Relaxed structures from a DFT study of B on S's site in Ge4Se3S (P-1)

They can include metastable forms and reference structures, such as a clean host or a free molecule. Learned potentials proposed many of the starting structures, and made any amorphous part.

A periodic cell (BGe32S7Se24, charge +3), relaxed in r2SCAN+rVV10:
64
Lattice="-11.7588 0.0165 -0.0215 3.5389 -2.9523 -10.8487 -3.7098 -11.5476 0.0072" pbc="T T T"
Ge -11.881 -13.434 -9.674
Ge -5.855 -13.464 -9.504
Ge -9.29 -10.627 -9.462
Ge -3.51 -10.573 -9.535
Ge -6.967 -7.666 -9.415
Ge -0.992 -7.733 -9.442
Ge 1.368 -4.901 -9.383
Ge -4.514 -4.798 -9.36
Se -2.547 -13.9 -9.214
Se -8.383 -13.844 -9.227
Se -9.448 -8.082 -9.214
Se -3.53 -8.019 -9.201
Se -0.105 -10.97 -9.098
Se -5.99 -10.937 -9.142
Se -1.134 -5.232 -9.106
Se -7.021 -5.129 -9.136
S -8.858 -10.942 -7.102
S -3.104 -10.917 -7.086
S -9.935 -5.248 -7.009
Se -7.552 -2.309 -6.998
Se -1.705 -2.283 -6.979
Se -0.626 -8.152 -6.882
Se -6.511 -8 -6.948
S -3.959 -5.213 -6.916
Ge -2.966 -13.365 -6.768
Ge -0.836 -10.605 -6.78
Ge -8.706 -13.341 -6.746
Ge -9.816 -7.67 -6.682
Ge -6.501 -10.565 -6.638
Ge -3.999 -7.648 -6.625
Ge -7.583 -4.92 -6.648
Ge -1.503 -4.807 -6.571
Ge -12.065 -12.5 -5.048
Ge -5.079 -4.223 -4.812
Se -9.889 -11.915 -4.133
Ge -10.279 -9.291 -4.074
Ge -1.835 -6.997 -4.073
Ge 0.705 -3.073 -4.089
Ge -3.108 -1.267 -4.134
Ge -4.3 -9.761 -4.045
Ge -7.901 -6.693 -3.932
S -1.926 -9.465 -3.78
Se -5.348 -6.555 -3.812
Se -11.15 -6.507 -3.758
S -2.962 -3.662 -3.789
Se -4.332 -12.356 -3.653
S -7.897 -9.101 -3.745
B -9.247 -2.085 -3.382
Se -7.65 -3.295 -2.958
Ge -6.375 -1.038 -1.751
Se -9.488 -0.864 -1.703
Se -3.749 -0.763 -1.693
Se -10.775 -9.509 -1.563
Se -4.904 -9.39 -1.554
Se -2.376 -6.59 -1.577
Se -11.741 -3.614 -1.644
Ge -13.285 -9.826 -1.478
Ge -7.484 -9.761 -1.41
Se -8.362 -6.531 -1.405
Ge -2.511 -4.066 -1.41
Ge -10.918 -6.924 -1.304
Ge -4.893 -6.838 -1.324
Ge -0.192 -1.167 -1.131
Ge -8.604 -4.178 -0.652

A periodic cell (BGe32S7Se24, charge +2, atomic moments summing to 0.6 μB), relaxed in r2SCAN+rVV10 with forces of up to 0.24 eV/Å left:
64
Lattice="-11.7588 0.0165 -0.0215 3.5389 -2.9523 -10.8487 -3.7098 -11.5476 0.0072" pbc="T T T"
Ge 1.108 -4.61 -10.234
Ge -5.85 -13.431 -9.568
Ge -11.669 -13.303 -9.584
Ge -3.397 -10.683 -9.467
Ge -0.913 -7.658 -9.452
Ge -9.328 -10.332 -9.41
Ge -7.044 -7.586 -9.425
Ge -4.547 -4.78 -9.405
Se -5.932 -10.904 -9.252
Se -1.185 -5.128 -9.275
Se -8.324 -13.805 -9.249
Se -2.418 -13.772 -9.209
Se -3.474 -8.124 -9.166
Se -7.085 -5.066 -9.166
Se -0.055 -10.822 -9.103
Se -9.47 -7.845 -9.014
Se -7.465 -2.116 -7.073
S -2.993 -11.04 -7.034
S -8.806 -10.843 -7.036
Se -6.531 -7.947 -6.955
S -4.007 -5.136 -7.026
Se -1.726 -2.235 -7.031
Ge -3.028 -13.398 -6.854
Se -0.737 -7.901 -6.908
Ge -8.705 -13.224 -6.727
Ge -6.437 -10.497 -6.735
Ge -1.601 -4.798 -6.748
Ge -7.307 -4.609 -6.658
Ge -12.393 -10.51 -6.569
Ge -4.037 -7.513 -6.58
S -9.723 -4.657 -6.555
Ge -10.129 -7.242 -6.066
B -10.098 -3.207 -5.375
Ge -9.048 -1.325 -4.63
Ge -10.13 -9.858 -4.218
Ge -0.009 -3.96 -4.192
Ge -4.383 -9.757 -4.108
Ge -7.82 -7.007 -4.125
Ge -2.08 -6.981 -4.115
Ge -3.162 -1.227 -4.128
Ge -5.5 -3.993 -4.037
Se -10.175 -12.409 -3.896
Se -4.358 -12.321 -3.867
S -7.759 -9.416 -3.773
S -1.985 -9.385 -3.838
Se -5.333 -6.554 -3.809
Se -11.321 -6.421 -3.835
S -3.117 -3.61 -3.722
Se -9.418 -0.885 -1.979
Se -10.728 -9.447 -1.755
Se -11.735 -3.607 -1.743
Se -4.85 -9.398 -1.592
Se -8.31 -6.55 -1.603
Se -2.414 -6.507 -1.59
Se -3.628 -0.661 -1.582
Ge -13.23 -9.906 -1.535
Se -5.914 -3.65 -1.523
Ge -7.39 -9.623 -1.375
Ge -0.091 -1.111 -1.423
Ge -4.918 -6.873 -1.277
Ge -2.506 -3.996 -1.344
Ge -6.191 -1.125 -1.349
Ge -10.761 -6.958 -1.221
Ge -8.197 -4.229 -0.519

A periodic cell (BGe32S7Se24, charge +3), relaxed in r2SCAN+rVV10 with forces of up to 0.23 eV/Å left:
64
Lattice="-11.7588 0.0165 -0.0215 3.5389 -2.9523 -10.8487 -3.7098 -11.5476 0.0072" pbc="T T T"
Ge -5.961 -13.395 -9.591
Ge -6.889 -7.633 -9.561
Ge -11.791 -13.472 -9.487
Ge -1.104 -7.57 -9.455
Ge -4.601 -4.725 -9.474
Ge -9.323 -10.713 -9.394
Ge -3.44 -10.651 -9.437
Ge 1.329 -4.788 -9.391
Se -5.981 -10.874 -9.252
Se -3.526 -8.058 -9.308
Se -8.454 -13.785 -9.176
Se -2.541 -13.84 -9.225
Se -0.098 -10.954 -9.186
Se -9.378 -8.119 -9.157
Se -7.091 -5.122 -9.184
Se -1.209 -5.099 -9.213
S -3.009 -10.927 -7.067
Se -6.512 -8.019 -7.055
Se -0.68 -8.004 -7.057
Se -1.798 -2.186 -7.078
S -8.893 -10.926 -7.04
S -4.068 -5.164 -7.02
S -10.001 -5.102 -7.039
Se -7.693 -2.234 -6.965
Ge -1.713 -4.691 -6.761
Ge -2.977 -13.354 -6.706
Ge -8.875 -13.332 -6.666
Ge -12.382 -10.582 -6.724
Ge -6.48 -10.577 -6.739
Ge -3.99 -7.621 -6.741
Ge -7.607 -4.757 -6.717
Ge -10 -7.459 -6.577
Ge -5.017 -4.2 -4.622
Ge -7.835 -7.05 -4.375
Ge -0.328 -3.929 -4.336
Ge -4.457 -9.739 -4.167
Ge -2.187 -6.959 -4.173
Ge -3.059 -1.295 -4.187
Ge -10.377 -9.752 -4.137
Se -11.469 -6.372 -3.972
Ge -9.072 -1.437 -3.97
Se -5.324 -6.649 -3.902
Se -10.329 -12.298 -3.798
Se -4.301 -12.257 -3.824
S -7.962 -9.407 -3.832
S -2.066 -9.344 -3.798
S -2.767 -3.69 -3.71
B -9.538 -2.649 -2.158
Se -8.411 -6.297 -1.879
Se -5.771 -3.594 -1.848
Se -11.388 -3.451 -1.834
Se -4.991 -9.44 -1.667
Se -10.882 -9.154 -1.671
Se -3.573 -0.739 -1.689
Ge -8.067 -3.959 -1.552
Se -2.49 -6.669 -1.531
Ge -10.937 -6.601 -1.48
Se -9.517 -0.712 -1.457
Ge -7.494 -9.77 -1.449
Ge -13.392 -9.316 -1.448
Ge -5.049 -6.938 -1.339
Ge -6.027 -1.104 -1.347
Ge -0.319 -1.013 -1.308
Ge -2.541 -4.395 -0.314

A periodic cell (BGe32S7Se24, charge +3), relaxed in r2SCAN+rVV10 with forces of up to 0.26 eV/Å left:
64
Lattice="-11.7588 0.0165 -0.0215 3.5389 -2.9523 -10.8487 -3.7098 -11.5476 0.0072" pbc="T T T"
Ge 1.098 -4.604 -10.223
Ge -5.91 -13.425 -9.613
Ge -11.681 -13.314 -9.547
Ge -3.423 -10.699 -9.485
Ge -0.908 -7.675 -9.458
Ge -9.314 -10.347 -9.361
Ge -7.025 -7.567 -9.383
Ge -4.575 -4.774 -9.391
Se -8.376 -13.799 -9.253
Se -5.958 -10.897 -9.261
Se -1.205 -5.141 -9.287
Se -2.455 -13.765 -9.229
Se -3.465 -8.133 -9.182
Se -0.051 -10.829 -9.079
Se -7.105 -5.055 -9.096
Se -9.454 -7.853 -8.969
Se -1.787 -2.241 -7.069
S -3.01 -11.059 -7.03
S -8.804 -10.854 -7.003
S -4.014 -5.149 -7.022
Se -7.51 -2.104 -7.035
Ge -3.117 -13.396 -6.906
Se -6.513 -7.967 -6.937
Se -0.747 -7.931 -6.913
Ge -1.619 -4.808 -6.787
Ge -8.728 -13.244 -6.716
Ge -6.428 -10.517 -6.728
Ge -12.403 -10.52 -6.585
Ge -4.019 -7.535 -6.6
S -9.806 -4.635 -6.597
Ge -7.379 -4.585 -6.596
Ge -10.148 -7.231 -6.111
B -10.238 -3.156 -5.462
Ge -9.068 -1.251 -4.564
Ge -10.129 -9.864 -4.257
Ge -4.407 -9.733 -4.096
Ge -7.82 -7.018 -4.134
Ge -2.132 -6.953 -4.088
Ge -5.344 -4.048 -4.12
Ge -3.075 -1.255 -4.149
Ge 0.102 -3.967 -4.044
Se -10.187 -12.408 -3.906
Se -4.319 -12.301 -3.858
S -7.763 -9.431 -3.793
S -2.012 -9.35 -3.834
Se -5.309 -6.581 -3.823
Se -11.339 -6.39 -3.833
S -2.862 -3.663 -3.768
Se -9.426 -0.816 -1.953
Se -10.739 -9.418 -1.784
Se -11.673 -3.574 -1.673
Se -4.862 -9.396 -1.581
Se -8.283 -6.573 -1.606
Se -2.402 -6.521 -1.554
Se -5.836 -3.678 -1.602
Se -3.618 -0.695 -1.611
Ge -13.239 -9.831 -1.532
Ge -7.402 -9.647 -1.397
Ge -6.167 -1.163 -1.373
Ge -0.093 -1.053 -1.402
Ge -4.928 -6.866 -1.279
Ge -2.487 -4.015 -1.345
Ge -10.74 -6.958 -1.187
Ge -8.14 -4.247 -0.556

A periodic cell (BGe32S7Se24, charge +2, atomic moments summing to 0.6 μB), relaxed in r2SCAN+rVV10 with forces of up to 0.14 eV/Å left:
64
Lattice="-11.7588 0.0165 -0.0215 3.5389 -2.9523 -10.8487 -3.7098 -11.5476 0.0072" pbc="T T T"
Ge -0.214 -13.339 -10.035
Ge -6.053 -13.418 -9.499
Ge -3.498 -10.601 -9.486
Ge -6.915 -7.659 -9.481
Ge -0.965 -7.65 -9.474
Ge -9.283 -10.65 -9.441
Ge 1.332 -4.894 -9.385
Se -0.076 -10.93 -9.267
Ge -4.531 -4.741 -9.305
Se -2.612 -13.877 -9.237
Se -6.02 -10.887 -9.17
Se -9.392 -8.091 -9.236
Se -7.041 -5.127 -9.231
Se -3.489 -8.061 -9.146
Se -8.524 -13.804 -9.004
Se -1.126 -5.169 -9.002
S -2.99 -10.904 -7.069
S -8.938 -10.878 -7.012
Se -0.605 -8.12 -6.976
Se -6.544 -7.967 -6.966
S -9.874 -5.305 -7.035
Se -1.692 -2.164 -6.963
Ge -2.982 -13.217 -6.899
S -4.175 -5.084 -6.937
Se -7.915 -2.439 -6.908
Ge -12.326 -10.621 -6.778
Ge -6.539 -10.534 -6.663
Ge -9.845 -7.738 -6.698
Ge -7.474 -4.946 -6.726
Ge -4.088 -7.431 -6.485
Ge -9.044 -13.232 -6.389
Ge -1.677 -4.699 -6.435
B -9.503 -2.425 -5.536
Ge -10.986 -4.011 -4.947
Ge -12.727 -12.302 -4.27
Ge -3.11 -1.188 -4.179
Ge -10.241 -9.651 -4.095
Ge -4.341 -9.716 -4.077
Ge -7.835 -6.884 -4.087
Ge -1.859 -6.946 -4.122
Ge -5.403 -3.998 -4.085
Se -10.262 -12.259 -3.894
Se -4.317 -12.242 -3.885
Se -11.076 -6.561 -3.922
S -1.96 -9.375 -3.759
S -7.852 -9.302 -3.777
Se -5.283 -6.535 -3.803
S -3.012 -3.605 -3.842
Se -11.574 -3.616 -2.094
Se -9.409 -0.812 -1.809
Se -3.602 -0.68 -1.69
Se -10.77 -9.356 -1.592
Se -8.247 -6.496 -1.566
Se -2.304 -6.477 -1.637
Se -4.899 -9.367 -1.548
Ge -2.264 -3.937 -1.507
Se -5.808 -3.595 -1.549
Ge -13.257 -9.801 -1.432
Ge -7.481 -9.702 -1.409
Ge -10.79 -6.748 -1.388
Ge -0.12 -1.249 -1.441
Ge -6.08 -1.09 -1.354
Ge -4.82 -6.791 -1.283
Ge -8.103 -4.165 -0.568

A periodic cell (BGe32S7Se24, charge +2, atomic moments summing to 0.6 μB), relaxed in r2SCAN+rVV10:
64
Lattice="-11.7588 0.0165 -0.0215 3.5389 -2.9523 -10.8487 -3.7098 -11.5476 0.0072" pbc="T T T"
Ge -6.983 -7.596 -9.565
Ge -11.746 -13.459 -9.477
Ge -5.873 -13.433 -9.54
Ge -1.002 -7.612 -9.542
Ge -9.278 -10.61 -9.447
Ge -3.404 -10.619 -9.437
Ge 1.311 -4.775 -9.37
Se -5.928 -10.888 -9.263
Se -9.445 -8.029 -9.31
Se -8.375 -13.769 -9.191
Se -2.502 -13.811 -9.179
Se -0.036 -10.941 -9.2
Se -3.514 -8.05 -9.172
Se -7.077 -5.105 -9.201
Ge -4.539 -4.752 -9.241
Se -1.163 -5.112 -9.093
S -8.853 -10.923 -7.068
S -2.973 -10.897 -7.07
Se -6.535 -8.056 -7.02
Se -0.64 -8.034 -7.041
S -9.844 -5.208 -6.975
Se -7.61 -2.26 -6.957
Se -1.737 -2.163 -6.997
S -4.33 -5.033 -6.87
Ge -9.897 -7.681 -6.808
Ge -8.8 -13.315 -6.687
Ge -2.957 -13.333 -6.683
Ge -12.343 -10.555 -6.729
Ge -6.45 -10.624 -6.748
Ge -7.371 -4.76 -6.705
Ge -1.705 -4.651 -6.531
Ge -4.121 -7.341 -6.391
Ge -11.093 -4.314 -4.981
Ge -7.775 -7.228 -4.805
Ge -3.068 -1.174 -4.194
Ge -10.348 -9.86 -4.142
Ge -4.334 -9.837 -4.117
Ge -2.145 -7.029 -4.14
Se -11.428 -6.662 -4.06
Ge -5.491 -4.03 -4.066
S -7.908 -9.467 -3.911
Se -5.382 -6.583 -3.856
S -3.053 -3.6 -3.878
Se -10.373 -12.46 -3.781
Se -4.228 -12.351 -3.793
S -1.967 -9.408 -3.801
Ge -9.123 -1.715 -3.633
B -9.903 -3.822 -3.25
Se -8.696 -5.332 -2.505
Se -11.454 -3.569 -1.813
Se -10.716 -9.249 -1.681
Se -3.548 -0.622 -1.682
Se -4.845 -9.44 -1.634
Ge -10.861 -6.609 -1.606
Se -2.437 -6.445 -1.628
Ge -2.419 -3.909 -1.589
Ge -7.392 -9.649 -1.53
Se -5.688 -3.553 -1.484
Ge -13.236 -9.587 -1.445
Se -9.457 -0.619 -1.448
Ge -4.933 -6.93 -1.329
Ge -0.153 -1.117 -1.271
Ge -5.998 -1.028 -1.312
Ge -7.992 -3.865 -0.447

A periodic cell (BGe32S7Se24, charge +1), relaxed in r2SCAN+rVV10 with forces of up to 0.11 eV/Å left:
64
Lattice="-11.7588 0.0165 -0.0215 3.5389 -2.9523 -10.8487 -3.7098 -11.5476 0.0072" pbc="T T T"
Ge 1.13 -4.584 -10.248
Ge -11.732 -13.275 -9.656
Ge -5.849 -13.407 -9.523
Ge -3.452 -10.569 -9.517
Ge -0.971 -7.583 -9.532
Ge -4.568 -4.7 -9.481
Ge -9.34 -10.35 -9.388
Ge -7.052 -7.592 -9.437
Se -1.169 -5.084 -9.274
Se -8.335 -13.735 -9.173
Se -2.426 -13.724 -9.205
Se -5.965 -10.878 -9.224
Se -3.529 -8.017 -9.194
Se -7.086 -5.068 -9.209
Se -0.071 -10.815 -9.129
Se -9.49 -7.838 -8.994
S -3.034 -10.822 -7.109
S -4.055 -5.081 -7.065
Se -7.481 -2.211 -7.09
S -8.815 -10.833 -7.013
Se -6.527 -7.93 -6.958
Se -0.718 -7.904 -6.971
Se -1.669 -2.197 -6.96
Ge -2.975 -13.166 -6.829
Ge -6.432 -10.479 -6.708
Ge -1.614 -4.756 -6.699
Ge -7.24 -4.722 -6.705
Ge -8.71 -13.195 -6.627
Ge -0.644 -10.458 -6.604
Ge -4.043 -7.426 -6.587
S -9.681 -4.891 -6.598
Ge -10.025 -7.451 -6.254
B -9.945 -3.74 -5.21
Ge -9.112 -1.761 -5.1
Ge 0.009 -4.179 -4.231
Ge -10.146 -9.891 -4.122
Ge -4.336 -9.792 -4.082
Ge -2.051 -7.051 -4.09
Ge -7.85 -7 -4.113
Ge -3.152 -1.167 -4.127
Ge -5.547 -3.952 -4.001
Se -10.093 -12.379 -3.851
Se -4.303 -12.336 -3.849
S -1.971 -9.425 -3.76
Se -11.318 -6.602 -3.834
Se -5.365 -6.52 -3.816
S -7.759 -9.376 -3.728
S -3.185 -3.54 -3.723
Se -11.756 -3.637 -1.771
Se -9.387 -0.815 -1.753
Se -10.722 -9.461 -1.64
Se -4.844 -9.364 -1.576
Se -8.358 -6.482 -1.611
Se -2.433 -6.461 -1.575
Se -3.575 -0.633 -1.565
Se -5.951 -3.607 -1.506
Ge -13.229 -9.908 -1.39
Ge -2.515 -3.945 -1.394
Ge -6.158 -1.063 -1.366
Ge -0.035 -1.131 -1.389
Ge -7.371 -9.611 -1.338
Ge -10.816 -6.938 -1.273
Ge -4.927 -6.83 -1.302
Ge -8.245 -4.15 -0.548

A periodic cell (BGe32S7Se24, atomic moments summing to 0.7 μB), relaxed in r2SCAN+rVV10 with forces of up to 0.20 eV/Å left:
64
Lattice="-11.7588 0.0165 -0.0215 3.5389 -2.9523 -10.8487 -3.7098 -11.5476 0.0072" pbc="T T T"
Ge -6.947 -7.599 -9.635
Ge -11.782 -13.475 -9.491
Ge -5.885 -13.452 -9.516
Ge -1.037 -7.71 -9.494
Ge -4.552 -4.801 -9.523
Ge -9.307 -10.551 -9.446
Ge -3.402 -10.604 -9.401
Se -3.55 -8.058 -9.268
Se -9.456 -7.996 -9.259
Se -7.045 -5.114 -9.32
Ge 1.428 -4.793 -9.317
Se -8.392 -13.801 -9.24
Se -2.508 -13.817 -9.178
Se -0.057 -10.951 -9.184
Se -5.922 -10.925 -9.228
Se -1.101 -5.174 -9.243
S -8.856 -10.898 -7.075
Se -6.524 -7.929 -7.098
S -4.101 -5.157 -7.126
S -2.999 -10.917 -7.02
Se -0.625 -8.018 -6.987
Se -7.639 -2.175 -6.971
Se -1.769 -2.248 -7.019
S -10.039 -5.108 -6.932
Ge -4.008 -7.556 -6.792
Ge -8.808 -13.324 -6.725
Ge -12.361 -10.563 -6.682
Ge -6.467 -10.465 -6.74
Ge -9.869 -7.535 -6.735
Ge -1.708 -4.801 -6.745
Ge -2.98 -13.334 -6.63
Ge -8.095 -4.316 -5.678
Ge -4.308 -9.858 -4.192
Ge -10.255 -9.718 -4.179
Ge -2.037 -6.975 -4.16
Ge -7.859 -6.927 -4.246
Ge -11.136 -3.976 -4.166
Ge -5.427 -3.977 -4.17
Ge -2.988 -1.17 -4.185
Ge -8.911 -1.355 -4.137
B -9.082 -3.472 -3.994
Se -10.194 -12.271 -3.892
S -7.856 -9.353 -3.879
Se -11.28 -6.489 -3.892
Se -5.375 -6.51 -3.863
S -1.929 -9.394 -3.807
S -3.038 -3.605 -3.837
Se -4.239 -12.331 -3.726
Ge -8.61 -3.822 -1.916
Se -8.373 -6.36 -1.772
Se -10.736 -9.351 -1.677
Se -4.882 -9.395 -1.695
Se -11.802 -3.689 -1.699
Se -6.046 -3.57 -1.724
Se -9.31 -0.74 -1.685
Se -3.528 -0.675 -1.69
Se -2.486 -6.484 -1.647
Ge -13.245 -9.719 -1.46
Ge -7.394 -9.695 -1.499
Ge -2.598 -3.937 -1.471
Ge -10.83 -6.799 -1.385
Ge -6.03 -1.059 -1.376
Ge -4.983 -6.885 -1.348
Ge -11.685 -1.264 -0.938

A periodic cell (BGe32S7Se24, charge +3), relaxed in r2SCAN+rVV10 with forces of up to 0.21 eV/Å left:
64
Lattice="-11.7588 0.0165 -0.0215 3.5389 -2.9523 -10.8487 -3.7098 -11.5476 0.0072" pbc="T T T"
Ge 1.094 -4.596 -10.213
Ge -5.913 -13.438 -9.618
Ge -11.686 -13.313 -9.551
Ge -3.411 -10.694 -9.492
Ge -0.901 -7.664 -9.453
Ge -9.312 -10.358 -9.382
Ge -7.021 -7.576 -9.402
Ge -4.583 -4.774 -9.396
Se -8.378 -13.802 -9.262
Se -5.955 -10.902 -9.284
Se -1.212 -5.133 -9.284
Se -2.46 -13.76 -9.224
Se -3.456 -8.128 -9.184
Se -0.053 -10.828 -9.09
Se -7.111 -5.064 -9.1
Se -9.445 -7.873 -9.017
Se -1.797 -2.235 -7.072
S -3.013 -11.055 -7.037
S -8.808 -10.85 -7.015
Se -6.523 -7.963 -6.951
S -4.022 -5.151 -7.026
Se -7.514 -2.105 -7.038
Ge -3.128 -13.392 -6.901
Se -0.749 -7.922 -6.909
Ge -1.628 -4.807 -6.784
Ge -8.731 -13.24 -6.721
Ge -6.436 -10.508 -6.739
Ge -12.406 -10.511 -6.591
Ge -4.025 -7.535 -6.6
S -9.809 -4.63 -6.59
Ge -7.378 -4.587 -6.601
Ge -10.177 -7.191 -6.045
B -10.243 -3.154 -5.46
Ge -9.066 -1.246 -4.575
Ge -10.13 -9.861 -4.256
Ge -3.075 -1.263 -4.152
Ge -4.41 -9.733 -4.094
Ge -7.822 -7.018 -4.128
Ge -2.139 -6.945 -4.09
Ge -5.329 -4.05 -4.122
Ge 0.103 -3.964 -4.039
Se -10.188 -12.406 -3.913
Se -4.324 -12.302 -3.855
S -7.762 -9.433 -3.798
S -2.015 -9.343 -3.836
Se -5.308 -6.584 -3.822
Se -11.344 -6.383 -3.816
S -2.846 -3.665 -3.763
Se -9.428 -0.809 -1.954
Se -10.741 -9.433 -1.778
Se -11.66 -3.576 -1.67
Se -4.868 -9.397 -1.58
Se -8.266 -6.581 -1.599
Se -2.394 -6.527 -1.556
Se -5.824 -3.682 -1.607
Se -3.615 -0.697 -1.614
Ge -13.246 -9.826 -1.533
Ge -7.408 -9.65 -1.401
Ge -6.163 -1.166 -1.379
Ge -0.09 -1.054 -1.399
Ge -4.921 -6.867 -1.277
Ge -2.469 -4.023 -1.328
Ge -10.703 -6.996 -1.097
Ge -8.13 -4.249 -0.556

A periodic cell (BGe72S17Se54, charge +3), relaxed in r2SCAN+rVV10:
144
Lattice="7.2487 8.5952 -10.8559 7.1351 8.7137 10.8612 10.3895 -8.62 10.8881" pbc="T T T"
S 5.5 6.398 -7.033
Se 7.809 9.289 -6.937
Ge 7.872 6.749 -6.73
Ge 10.353 9.72 -6.693
Ge 7.715 4.54 -4.378
Ge 10.192 7.531 -4.254
Se 10.181 4.998 -3.851
S 12.523 7.942 -3.808
Se 7.057 5.2 -1.814
Se 9.657 7.951 -1.65
Se 10.613 2.148 -1.617
Se 4.69 2.301 -1.643
Se 13.05 5.027 -1.619
Se 11.948 10.817 -1.614
Ge 2.183 1.819 -1.377
Ge 8.116 1.834 -1.386
Ge 13.918 1.784 -1.408
Ge 4.503 4.853 -1.418
Ge 7.334 7.536 -1.44
Ge 13.026 7.563 -1.423
Ge 11.765 13.358 -1.42
Ge 10.539 4.685 -1.319
Ge 9.467 10.495 -1.274
Ge 11.926 1.053 1.333
Ge 17.803 1.002 1.421
Ge 6.048 1.051 1.361
Ge 14.408 3.843 1.441
Ge 8.498 3.904 1.434
Ge 10.882 6.836 1.361
Ge 13.283 9.694 1.446
Ge 15.626 12.6 1.385
Ge 16.718 6.911 1.472
Se 9.416 0.678 1.631
Se 5.968 3.594 1.628
Se 11.868 3.59 1.632
Se 14.295 6.428 1.597
Se 8.374 6.454 1.626
Se 3.536 0.674 1.672
Se 15.294 0.658 1.66
Se 17.729 3.537 1.718
Se 10.759 9.365 1.658
Se 16.637 9.383 1.705
Se 13.124 12.235 1.666
Se 15.568 15.119 1.672
S 10.04 -2.23 3.842
Se 12.33 0.721 3.847
S 3.052 3.544 3.825
S 14.809 3.541 3.817
S 8.946 3.556 3.794
Se 5.381 6.481 3.814
S 7.852 9.324 3.823
S 13.705 9.322 3.829
S 4.149 -2.213 3.872
Se 6.468 0.729 3.864
Se 11.291 6.478 3.853
Se 17.174 6.451 3.864
Se 16.051 12.242 3.913
Se 10.164 12.268 3.884
Ge 12.399 -1.812 4.089
Ge 9.005 1.136 4.138
Ge 14.866 1.108 4.149
Ge 5.458 3.927 4.117
Ge 11.332 3.918 4.125
Ge 7.909 6.9 4.133
Ge 13.797 6.906 4.134
Ge 12.676 12.686 4.147
Ge 6.545 -1.81 4.187
Ge 17.195 3.86 4.186
Ge 19.654 6.939 4.245
Ge 10.238 9.706 4.157
Ge 16.073 9.69 4.213
Ge 18.596 12.665 4.203
Ge 13.743 -1.018 6.573
Ge 6.231 -4.011 6.735
Ge 8.958 -1.129 6.69
Ge 5.135 1.781 6.737
Ge 7.571 4.736 6.738
Ge 15.764 7.611 6.738
Ge 18.263 10.535 6.733
Ge 11.094 1.674 6.757
Ge 19.265 4.693 6.787
Ge 13.383 4.823 6.756
Ge 21.652 7.489 6.774
Ge 9.893 7.558 6.764
Ge 12.375 10.558 6.754
Ge 11.901 -4.032 6.867
Se 8.781 -3.648 7.048
Se 14.373 -3.452 6.995
Ge 16.825 1.457 6.983
Se 7.645 2.181 7.004
S 15.803 5.176 7.032
Se 6.541 7.923 7.008
Se 12.431 8.012 7.044
Se 18.298 7.978 7.007
Se 19.293 2.124 7.135
Se 13.568 2.294 7.063
S 9.956 5.129 7.066
S 21.662 5.066 7.101
S 14.786 10.88 7.094
S 20.642 10.878 7.072
S 11.364 -0.699 7.303
B 16.32 0.24 8.788
Se 14.46 -0.516 9.083
Se 8.302 -0.719 9.17
Se 10.579 2.215 9.233
Se 7.037 5.074 9.233
Se 12.875 5.132 9.25
Se 9.178 -6.522 9.261
Se 18.693 5.146 9.257
Se 9.489 7.985 9.252
Se 15.371 7.953 9.269
Se 21.225 7.964 9.251
Ge 10.346 4.75 9.434
Ge 16.181 5.129 9.372
Se 11.589 -3.725 9.465
Ge 8.092 1.808 9.49
Se 16.39 2.2 9.457
Ge 6.967 7.608 9.515
Ge 12.81 7.657 9.546
Ge 18.722 7.688 9.519
Ge 9.054 -4.015 9.574
Ge 13.805 1.945 9.574
Ge 11.456 -1.439 10.496
Ge 15.45 -1.74 12.208
Ge 13.013 -4.827 12.343
Ge 14.279 3.989 12.267
Ge 20.164 3.964 12.27
Ge 22.61 6.831 12.334
Ge 16.699 6.855 12.332
Ge 11.933 1.12 12.385
Ge 17.797 1.09 12.358
Ge 10.848 6.849 12.353
Se 12.93 -2.213 12.546
Se 20.081 6.509 12.518
Se 15.268 0.759 12.578
Se 11.76 3.639 12.552
Se 17.652 3.621 12.559
Se 14.186 6.515 12.552
S 12.351 0.729 14.74
Se 14.701 3.647 14.761
Ge 17.231 4.041 15.043
Ge 14.761 1.1 15.08
Ge 16.858 1.855 17.633
S 19.226 2.275 18.002
